{"compound": "C7H15N3O6", "space_group": "P1, #1", "method": "HSE06", "calculated E_gap [eV]": 6.31}